Calculated properties

(1 1 0) Ga1 Hf2 Zn2 surface [Cmmm, No. 65], 8.0 Å film by r2SCAN+rVV10 → density of states within about 0.2 eV of the Fermi level 0.802 states/eV per atom